Formula, Case, Theory, Remark, Vertical ionisation energy (VIE) [eV], Adiabatic ionisation potential (AIP) [eV], Adiabatic electron affinity (EA_a) [eV], Anion vertical electron detachment energy (VEDE) [eV]
gaseous Bi(SiH3)3, name: tris(silyl)bismuth, ωB97M-V//ωB97X-D3(BJ), not checked against measurements, 8.69, 7.80, 0.37, 1.45